DFT results

rhombohedral Sb$_2$Te$_3$(0001) on top of tetragonal Ag$_4$SiO$_4$(101) by r2SCAN+rVV10 with HSE06 band edges -> valence band step from Ag$_4$SiO$_4$ to Sb$_2$Te$_3$ 0.716 eV, conduction band step from Ag$_4$SiO$_4$ to Sb$_2$Te$_3$ -0.870 eV
hexagonal AgCoO$_2$(0001) on top of rhombohedral IrF$_3$(0001) by r2SCAN+rVV10 with HSE06 band edges -> valence band step from IrF$_3$ to AgCoO$_2$ -0.487 eV, conduction band step from IrF$_3$ to AgCoO$_2$ -0.922 eV
cubic ZnTe(110) on top of orthorhombic Zn$_2$SnO$_4$(010) [spinel (110)] by r2SCAN+rVV10 with HSE06 band edges -> valence band step from Zn$_2$SnO$_4$ to ZnTe 2.27 eV, conduction band step from Zn$_2$SnO$_4$ to ZnTe 1.49 eV
cubic MgAl$_2$O$_4$(111) on top of orthorhombic ZnGeN$_2$(010) by r2SCAN+rVV10 with HSE06 band edges -> valence band step from ZnGeN$_2$ to MgAl$_2$O$_4$ -1.25 eV, conduction band step from ZnGeN$_2$ to MgAl$_2$O$_4$ 2.75 eV
cubic Si(110) on top of cubic La$_2$Hf$_2$O$_7$(110) by r2SCAN+rVV10 with HSE06 band edges -> valence band step from La$_2$Hf$_2$O$_7$ to Si 3.26 eV, conduction band step from La$_2$Hf$_2$O$_7$ to Si -1.53 eV [experiment: the interface of Si with La2Hf2O7: valence band offset 2.4 eV (in size, film, internal photoemission), conduction band offset 2.1 eV (La2Hf2O7's edge is the higher, film, internal photoemission)]
cubic MgO(100) on top of tetragonal Ca$_4$As$_2$O(001) by r2SCAN+rVV10 with HSE06 band edges -> valence band step from Ca$_4$As$_2$O to MgO -2.90 eV, conduction band step from Ca$_4$As$_2$O to MgO 1.94 eV
hexagonal InGaO$_3$(0001) on top of cubic C(111) by r2SCAN+rVV10 with HSE06 band edges -> valence band step from C to InGaO$_3$ -0.345 eV, conduction band step from C to InGaO$_3$ -2.35 eV
Fm-3m MgO(100) on Fm-3m CaO(100) by r2SCAN+rVV10 with HSE06 band edges -> valence band step from CaO to MgO -0.749 eV, conduction band step from CaO to MgO 0.632 eV
hexagonal AlN(10$\bar{1}$0) on top of HfO$_2$(100) [Pca2$_1$] by r2SCAN+rVV10 with HSE06 band edges -> valence band step from HfO$_2$ to AlN 1.80 eV, conduction band step from HfO$_2$ to AlN 1.41 eV
Fm-3m NaBr(110) on Pm-3m RbGeI3(110), fit 2 by r2SCAN+rVV10 with HSE06 band edges -> valence band step from RbGeI$_3$ to NaBr -2.15 eV, conduction band step from RbGeI$_3$ to NaBr 2.83 eV
monoclinic ZrS$_3$(001) on top of cubic CdTe(110) by r2SCAN+rVV10 with HSE06 band edges -> valence band step from CdTe to ZrS$_3$ -1.31 eV, conduction band step from CdTe to ZrS$_3$ -0.632 eV
tetragonal MgF$_2$(101) on top of orthorhombic AlO$_2$H(100) by r2SCAN+rVV10 with HSE06 band edges -> valence band step from AlO$_2$H to MgF$_2$ -2.96 eV, conduction band step from AlO$_2$H to MgF$_2$ -1.18 eV